Computed values

free pair of neutral potassium and molybdenum atoms, lowest electronic state found, spin-unrestricted | scalar-relativistic r²SCAN | 2M_S at R = 2 Å 5 | 2M_S at R = 2.2 Å 5 | 2M_S at R = 2.4 Å 5
free pair of neutral carbon and nickel atoms, lowest electronic state found, spin-unrestricted | scalar-relativistic ωB97M-V (remark: unlike r2SCAN's) | 2M_S at R = 1 Å 0.00 | 2M_S at R = 1.1 Å 0.00
free pair of neutral gallium and mercury atoms, lowest electronic state found, spin-unrestricted | scalar-relativistic Hartree-Fock (remark: unlike r2SCAN's) | 2M_S at R = 1.3 Å 3 | 2M_S at R = 1.4 Å 3 | 2M_S at R = 1.5 Å 3
free pair of neutral nitrogen and oxygen atoms, lowest electronic state found, spin-unrestricted | scalar-relativistic r²SCAN | 2M_S at R = 0.25 Å 3 | 2M_S at R = 0.3 Å 3 | 2M_S at R = 0.35 Å 1 | 2M_S at R = 0.4 Å 1 | 2M_S at R = 0.45 Å 1 | 2M_S at R = 0.5 Å 1
free pair of neutral magnesium and technetium atoms, lowest electronic state found, spin-unrestricted | scalar-relativistic Hartree-Fock (remark: unlike r2SCAN's) | 2M_S at R = 0.2 Å 3 | 2M_S at R = 0.6 Å 3 | 2M_S at R = 0.9 Å 3 | 2M_S at R = 2 Å 5 | 2M_S at R = 2.2 Å 5
free pair of neutral rubidium and iodine atoms, lowest electronic state found, spin-unrestricted | scalar-relativistic MP2 (remark: unlike r2SCAN's) | 2M_S at R = 1.4 Å 0.00
free pair of neutral helium and rhenium atoms, lowest electronic state found, spin-unrestricted | scalar-relativistic CCSD(T) (remark: unlike r2SCAN's) | 2M_S at R = 1 Å 1
free pair of neutral iodine and bismuth atoms, lowest electronic state found, spin-unrestricted | scalar-relativistic r²SCAN | 2M_S at R = 0.4 Å 2 | 2M_S at R = 0.45 Å 2 | 2M_S at R = 0.5 Å 2 | 2M_S at R = 0.7 Å 2 | 2M_S at R = 0.8 Å 4 | 2M_S at R = 0.9 Å 2
free pair of neutral zirconium and barium atoms, lowest electronic state found, spin-unrestricted | scalar-relativistic LDA (remark: unlike r2SCAN's) | 2M_S at R = 1 Å 0.00 | 2M_S at R = 2 Å 0.00 | 2M_S at R = 2.2 Å 0.00 | 2M_S at R = 2.4 Å 0.00
free pair of neutral tin and barium atoms, lowest electronic state found, spin-unrestricted | scalar-relativistic r²SCAN | 2M_S at R = 0.9 Å 4 | 2M_S at R = 1 Å 0.00 | 2M_S at R = 1.1 Å 0.00 | 2M_S at R = 1.2 Å 0.00 | 2M_S at R = 1.3 Å 0.00 | 2M_S at R = 1.4 Å 0.00
an isolated pair of neutral Al and Ga atoms, lowest electronic state found, spin-unrestricted | scalar-relativistic r²SCAN | 2M_S at R = 0.5 Å 0.00 | 2M_S at R = 0.6 Å 2 | 2M_S at R = 0.7 Å 0.00 | 2M_S at R = 0.8 Å 2 | 2M_S at R = 0.9 Å 2 | 2M_S at R = 1 Å 2
free pair of neutral beryllium and silver atoms, lowest electronic state found, spin-unrestricted | scalar-relativistic r²SCAN | 2M_S at R = 0.125 Å 3 | 2M_S at R = 0.15 Å 3 | 2M_S at R = 0.2 Å 3 | 2M_S at R = 0.25 Å 1 | 2M_S at R = 0.3 Å 1 | 2M_S at R = 0.35 Å 1
free pair of neutral sodium and rhenium atoms, lowest electronic state found, spin-unrestricted | scalar-relativistic r²SCAN | 2M_S at R = 1.2 Å 2 | 2M_S at R = 1.3 Å 2 | 2M_S at R = 1.4 Å 2 | 2M_S at R = 1.5 Å 2 | 2M_S at R = 1.6 Å 2 | 2M_S at R = 1.8 Å 4
free pair of neutral copper and technetium atoms, lowest electronic state found, spin-unrestricted | scalar-relativistic r²SCAN | 2M_S at R = 1.3 Å 2 | 2M_S at R = 1.4 Å 2 | 2M_S at R = 1.5 Å 4 | 2M_S at R = 1.6 Å 4 | 2M_S at R = 1.8 Å 4 | 2M_S at R = 2 Å 4
free pair of neutral neon and calcium atoms, lowest electronic state found, spin-unrestricted | scalar-relativistic MP2 (remark: unlike r2SCAN's) | 2M_S at R = 0.8 Å 0.00
free pair of neutral rhodium and thallium atoms, lowest electronic state found, spin-unrestricted | scalar-relativistic ωB97M-V (remark: unlike r2SCAN's) | 2M_S at R = 1 Å 0.00
free pair of neutral nickel and ruthenium atoms, lowest electronic state found, spin-unrestricted | scalar-relativistic r²SCAN | 2M_S at R = 0.7 Å 2 | 2M_S at R = 0.8 Å 2 | 2M_S at R = 0.9 Å 2 | 2M_S at R = 1.2 Å 2 | 2M_S at R = 1.3 Å 2 | 2M_S at R = 1.4 Å 2
free pair of neutral nitrogen and technetium atoms, lowest electronic state found, spin-unrestricted | scalar-relativistic r²SCAN | 2M_S at R = 1 Å 2 | 2M_S at R = 1.1 Å 2 | 2M_S at R = 1.2 Å 2 | 2M_S at R = 1.3 Å 2 | 2M_S at R = 1.4 Å 2
an isolated pair of neutral B and Ti atoms, lowest electronic state found, spin-unrestricted | scalar-relativistic ωB97M-V (remark: unlike r2SCAN's) | 2M_S at R = 0.15 Å 1 | 2M_S at R = 0.2 Å 1
free pair of neutral xenon and tantalum atoms, lowest electronic state found, spin-unrestricted | scalar-relativistic ωB97M-V (remark: unlike r2SCAN's) | 2M_S at R = 2.8 Å 3
free pair of neutral tungsten and thallium atoms, lowest electronic state found, spin-unrestricted | scalar-relativistic Hartree-Fock (remark: unlike r2SCAN's) | 2M_S at R = 0.7 Å 3 | 2M_S at R = 0.8 Å 3 | 2M_S at R = 0.9 Å 3 | 2M_S at R = 1 Å 3 | 2M_S at R = 1.8 Å 5 | 2M_S at R = 2 Å 7
free pair of neutral cesium and tungsten atoms, lowest electronic state found, spin-unrestricted | scalar-relativistic MP2 (remark: unlike r2SCAN's) | 2M_S at R = 1.3 Å 1
free pair of neutral scandium and platinum atoms, lowest electronic state found, spin-unrestricted | scalar-relativistic r²SCAN | 2M_S at R = 0.7 Å 1 | 2M_S at R = 0.8 Å 1 | 2M_S at R = 0.9 Å 1 | 2M_S at R = 1 Å 1 | 2M_S at R = 1.1 Å 1 | 2M_S at R = 1.2 Å 1
an isolated pair of neutral Kr and Ta atoms, lowest electronic state found, spin-unrestricted | scalar-relativistic ωB97M-V (remark: unlike r2SCAN's) | 2M_S at R = 2.2 Å 3 | 2M_S at R = 2.4 Å 3
an isolated pair of neutral Sc and Cu atoms, lowest electronic state found, spin-unrestricted | scalar-relativistic r²SCAN (remark: spin-contaminated, so the true ground state's may differ) | 2M_S at R = 0.35 Å 0.00
free pair of neutral nickel and xenon atoms, lowest electronic state found, spin-unrestricted | scalar-relativistic LDA (remark: unlike r2SCAN's) | 2M_S at R = 0.4 Å 2 | 2M_S at R = 0.6 Å 0.00 | 2M_S at R = 2.2 Å 0.00 | 2M_S at R = 2.4 Å 0.00
free pair of neutral chromium and copper atoms, lowest electronic state found, spin-unrestricted | scalar-relativistic LDA (remark: unlike r2SCAN's) | 2M_S at R = 0.9 Å 1
free pair of neutral vanadium and thallium atoms, lowest electronic state found, spin-unrestricted | scalar-relativistic CCSD(T) (remark: unlike r2SCAN's) | 2M_S at R = 1.1 Å 2 | 2M_S at R = 1.4 Å 6 | 2M_S at R = 2.2 Å 4 | 2M_S at R = 2.4 Å 4
an isolated pair of neutral As and Y atoms, lowest electronic state found, spin-unrestricted | scalar-relativistic LDA (remark: unlike r2SCAN's) | 2M_S at R = 1.4 Å 0.00
an isolated pair of neutral Mn and Tc atoms, lowest electronic state found, spin-unrestricted | scalar-relativistic r²SCAN | 2M_S at R = 0.6 Å 4 | 2M_S at R = 0.7 Å 2 | 2M_S at R = 0.8 Å 2 | 2M_S at R = 0.9 Å 2 | 2M_S at R = 1 Å 2 | 2M_S at R = 1.1 Å 2
free pair of neutral sodium and potassium atoms, lowest electronic state found, spin-unrestricted | scalar-relativistic Hartree-Fock (remark: unlike r2SCAN's) | 2M_S at R = 0.3 Å 2 | 2M_S at R = 0.7 Å 0.00
free pair of neutral iron and cobalt atoms, lowest electronic state found, spin-unrestricted | scalar-relativistic r²SCAN (remark: spin-contaminated, so the true ground state's may differ) | 2M_S at R = 0.8 Å 1